First-principles data

1. the gas-phase dissociation SnH(vinyl) → SnH + C2H3: CCSD(T)//ωB97X-D3(BJ) (remark: not checked against measurements) bond dissociation energy at 0 K 2.73 eV
2. IrO$_2$ + Br channel of gas-phase IrO$_2$Br dissociation: PBE0-D3(BJ)//ωB97X-D3(BJ) (remark: not checked against measurements) bond dissociation energy at 0 K 3.05 eV
3. Ga(OH)$_2$ + Cl channel of gas-phase GaCl(OH)$_2$ dissociation: PBE0-D3(BJ)//ωB97X-D3(BJ) (remark: not checked against measurements) bond dissociation energy at 0 K 4.21 eV
4. gas-phase dissociation SiMeBr → SiMe + Br: ωB97M-V//ωB97X-D3(BJ) (remark: not checked against measurements) bond dissociation energy at 0 K 3.86 eV
5. gas-phase dissociation CoCp(CO)(N2) → CoCp(N2) + CO: ωB97M-V//ωB97X-D3(BJ) (remark: not checked against measurements; a ground state's spin is unsure) bond dissociation energy at 0 K 0.94 eV
6. gas-phase dissociation SiMe3(NHtBu) → SiMe2(NHtBu) + CH3: PBE0-D3(BJ)//ωB97X-D3(BJ) (remark: not checked against measurements) bond dissociation energy at 0 K 3.72 eV
7. the gas-phase dissociation CF3CH2CF3 → CF3CH2CF2 + F, parent molecule: 1,1,1,3,3,3-hexafluoropropane: B2GP-PLYP-D3(BJ)//ωB97X-D3(BJ) (remark: not checked against measurements) bond dissociation energy at 0 K 5.25 eV
8. the gas-phase dissociation Si(NCO)4 → Si(NCO)3 + NCO: PBE0-D3(BJ)//ωB97X-D3(BJ) (remark: not checked against measurements) bond dissociation energy at 0 K 5.19 eV
9. gas-phase dissociation AlCl2(dmae) → AlCl(dmae) + Cl, dmae: 2-dimethylaminoethoxo: r²SCAN-D4//ωB97X-D3(BJ) (remark: not checked against measurements) bond dissociation energy at 0 K 5.31 eV
10. the gas-phase dissociation B(vinyl)Cl2 → BCl2 + C2H3: PBE0-D3(BJ)//ωB97X-D3(BJ) (remark: not checked against measurements) bond dissociation energy at 0 K 4.85 eV
11. the gas-phase dissociation SiMe(NC4H8) → SiMe + NC4H8, ligand: pyrrolidino: CCSD(T)//ωB97X-D3(BJ) (remark: not checked against measurements) bond dissociation energy at 0 K 4.04 eV
12. gas-phase dissociation ZrCl4(NMe3) → ZrCl4 + NMe3: ωB97M-V//ωB97X-D3(BJ) (remark: not checked against measurements) bond dissociation energy at 0 K 1.06 eV